- Ba2La2AgAuSe2Te4 (space group No. 38), lattice fixed to that of Ba2Y2AgAuSe2Te4: PBEsol mean nearest-neighbour distance 2.818 Å, ⟨d⟩ from the La site to its 10 NNs 3.254 Å
- Ca6ZrSe8 (space group No. 225), -2.25% biaxial (001) strain at constant perpendicular cell length: HSE06 (remark: without LO-TO splitting) highest-frequency Γ mode without LO–TO splitting 276 cm^-1